Computed values

Formula, Case, Functional, Remark, Result
Zn in place of one Ta atom 0.6 Å below the N-terminated ε-TaN(10-11) surface, -, rev-vdW-DF2, -, height of Zn above the clean surface's top atoms -0.57 Å; displacement of Zn from the lattice site 0.29 Å; distance from Zn to the nearest N 1.98 Å; distance from Zn to the nearest Ta 2.83 Å; Bader charge of Zn 0.75 e; largest displacement of a host atom 0.15 Å
Zn in place of one Ti atom 1.0 Å below the Si-terminated C49-TiSi2(021) surface, "axes a < c < b, Zn relaxes off the site", rev-vdW-DF2, the real surface would probably be partly covered by its own adatoms, height of Zn above the clean surface's top atoms 0.41 Å; displacement of Zn from the lattice site 1.99 Å; distance from Zn to the nearest Si 2.41 Å; distance from Zn to the nearest Ti 2.85 Å; Bader charge of Zn 0.16 e; largest displacement of a host atom 0.20 Å
Zn substituting for one Si atom at a depth of 1.6 Å in Ni/Si-terminated NiSi(010), axes b < a < c, rev-vdW-DF2, -, height of Zn above the clean surface's top atoms -1.65 Å; displacement of Zn from the lattice site 0.12 Å; distance from Zn to the nearest Ni 2.38 Å; distance from Zn to the nearest Si 2.57 Å; Bader charge of Zn 0.28 e; largest displacement of a host atom 0.23 Å